Crystal & Space group & Theory & Remark & Formation energy [eV per atom] \\
\hline
Co₄Ir & I4/m & r2SCAN meta-GGA & - & -0.01 \\
Sn₄Zn₄PNAs₆ & P1 & r2SCAN meta-GGA & doubtful: it includes the strain energy of another functional's geometry & -0.18 \\